DFT results

Formula & Symmetry & Case & Theory & Result \\
\hline
LiZrPdIn & P4/nmm & - & LAK & average DOS within approximately ±0.2 eV of the Fermi level 0.300 states/eV per atom \\
NiCu$_9$ & Cm & uniaxial strain ε = -3% along [001] & DFT (PBEsol) & average DOS within approximately ±0.2 eV of the Fermi level 0.374 states/eV per atom; energy relative to the unstrained structure 4.259 meV atom⁻¹; uniaxial tensile stress (negative in compression) -3.792 GPa \\
Zr$_2$NbRh$_2$ & Immm & - & BEEF-vdW & average DOS within approximately ±0.2 eV of the Fermi level 1.015 states/eV per atom \\
NbAu$_2$Zn & Fm$\bar{3}$m & - & AM05 & average DOS within approximately ±0.2 eV of the Fermi level 0.622 states/eV per atom; mean Fermi velocity ⟨v$_F$⟩ 4.217 10⁵ m/s \\